{"formula": "AlPdMgBa(112̄0) surface", "sg": "R3m, rhombohedral", "case": "6.7 Å film", "xc": "PBEsol", "average DOS within approximately ±0.2 eV of the Fermi level [states/eV per atom]": 0.829}
{"formula": "TaV5C4", "sg": "C2/m", "case": "(100) surface, 18.4 Å film", "xc": "WC", "average DOS within approximately ±0.2 eV of the Fermi level [states/eV per atom]": 0.760}
{"formula": "Zn₅Ir₂La₅", "case": "(100) film, about 12 Å thick (on the ordered crystal's own axes)", "xc": "SG4", "average DOS within approximately ±0.2 eV of the Fermi level [states/eV per atom]": 0.857}
{"formula": "MoZrN(100) surface", "sg": "P4/nmm, tetragonal", "case": "6.4 Å film", "xc": "r2SCAN", "average DOS within approximately ±0.2 eV of the Fermi level [states/eV per atom]": 0.818}
{"formula": "LaMg₈", "sg": "I4/mmm, tetragonal", "xc": "HSEsol", "average DOS within approximately ±0.2 eV of the Fermi level [states/eV per atom]": 0.330}
{"formula": "PdRhFe(110) surface", "sg": "P4/nmm, tetragonal", "case": "5.7 Å film", "xc": "r2SCAN", "average DOS within approximately ±0.2 eV of the Fermi level [states/eV per atom]": 0.929, "near-E_F spin polarization [%]": -27.01, "largest atomic spin magnetic moment [Bohr magnetons]": 3.345}
{"formula": "HfPo", "sg": "P6₃/mmc, hexagonal", "xc": "PBEsol", "average DOS within approximately ±0.2 eV of the Fermi level [states/eV per atom]": 0.328}
{"formula": "Al₅Ni₂", "case": "(001) film, about 10 Å thick, with Ti for the outermost Al", "xc": "HSE06", "average DOS within approximately ±0.2 eV of the Fermi level [states/eV per atom]": 0.379}
{"formula": "Co5NiGa6", "sg": "Cmmm", "case": "(010) surface, 18.1 Å film", "xc": "WC", "average DOS within approximately ±0.2 eV of the Fermi level [states/eV per atom]": 0.629, "near-E_F spin polarization [%]": 6.44, "largest atomic spin magnetic moment [Bohr magnetons]": 0.163}
{"formula": "SnZrMg", "case": "(001) film, about 8 Å thick (on the ordered crystal's own axes)", "xc": "HISS", "average DOS within approximately ±0.2 eV of the Fermi level [states/eV per atom]": 0.434}
{"formula": "Ga₄Cu₄Sr(100) surface", "sg": "I4/m, tetragonal", "case": "8.3 Å film", "xc": "BLYP", "remark": "doubtful", "average DOS within approximately ±0.2 eV of the Fermi level [states/eV per atom]": 0.259}
{"formula": "Al₃Ag₅(112̄0) surface", "sg": "R3m, rhombohedral", "case": "4.4 Å film", "xc": "HISS", "average DOS within approximately ±0.2 eV of the Fermi level [states/eV per atom]": 0.417}
{"formula": "Mg8Ag6Sn", "sg": "R-3", "case": "(0001) surface, 11.2 Å film", "xc": "optPBE-vdW", "remark": "doubtful", "average DOS within approximately ±0.2 eV of the Fermi level [states/eV per atom]": 0.348}
{"formula": "Co2Pd2Ni", "sg": "I4mm", "case": "(110) surface, 3.7 Å film", "xc": "HSEsol", "average DOS within approximately ±0.2 eV of the Fermi level [states/eV per atom]": 0.257, "near-E_F spin polarization [%]": -20.11, "largest atomic spin magnetic moment [Bohr magnetons]": 2.284}
{"formula": "RhNaF₆(001) surface", "sg": "Fm3̄m, cubic", "case": "12.5 Å film", "xc": "LDA", "average DOS within approximately ±0.2 eV of the Fermi level [states/eV per atom]": 0.942, "near-E_F spin polarization [%]": -99.92, "largest atomic spin magnetic moment [Bohr magnetons]": 1.129}
{"formula": "YMgGe(001) surface", "sg": "I4/mmm, tetragonal", "case": "15.1 Å film", "xc": "AM05", "average DOS within approximately ±0.2 eV of the Fermi level [states/eV per atom]": 0.290}
{"formula": "GaZnAu₂Sr(100) surface", "sg": "I4̄m2, tetragonal", "case": "10.7 Å film", "xc": "r2SCAN", "average DOS within approximately ±0.2 eV of the Fermi level [states/eV per atom]": 0.520}
{"formula": "Fe₂Na₂OSe₂(100) surface", "sg": "I4/mmm, tetragonal", "case": "10.0 Å film", "xc": "HSE12s", "average DOS within approximately ±0.2 eV of the Fermi level [states/eV per atom]": 0.048, "near-E_F spin polarization [%]": -8.26, "largest atomic spin magnetic moment [Bohr magnetons]": 3.518}
{"formula": "TiNb2Ru6Al3", "sg": "Immm", "case": "(001) surface, 6.5 Å film", "xc": "HSE12s", "remark": "doubtful", "average DOS within approximately ±0.2 eV of the Fermi level [states/eV per atom]": 0.428}
{"formula": "Pd₂Ta", "case": "(001) film, about 12 Å thick, with Ni for the outermost Pd", "xc": "r2SCAN", "average DOS within approximately ±0.2 eV of the Fermi level [states/eV per atom]": 0.731}
{"formula": "W₆V₇(101̄1) surface", "sg": "R3̄m, rhombohedral", "case": "8.4 Å film", "xc": "HSE06", "average DOS within approximately ±0.2 eV of the Fermi level [states/eV per atom]": 0.712}
{"formula": "Al₂GaAuLa", "case": "(100) film, about 9 Å thick ({100} on the underlying tetragonal axes), with Zn for the outermost Al", "xc": "HSE12s", "average DOS within approximately ±0.2 eV of the Fermi level [states/eV per atom]": 0.473}
{"formula": "BaPdGeSi2", "sg": "I4mm", "xc": "rev-vdW-DF2", "average DOS within approximately ±0.2 eV of the Fermi level [states/eV per atom]": 0.357, "isotropic shear modulus μ (Hill approximation) [GPa]": 41.75, "Young's modulus E in the Hill approximation [GPa]": 105.4, "elastic stiffness c11 [GPa]": 127.5, "elastic stiffness c12 [GPa]": 51.94, "elastic stiffness c13 [GPa]": 47.85}
{"formula": "TaRu3", "sg": "P63/mmc", "case": "(0001) surface, 8.7 Å film", "xc": "r2SCAN", "remark": "doubtful", "average DOS within approximately ±0.2 eV of the Fermi level [states/eV per atom]": 0.908}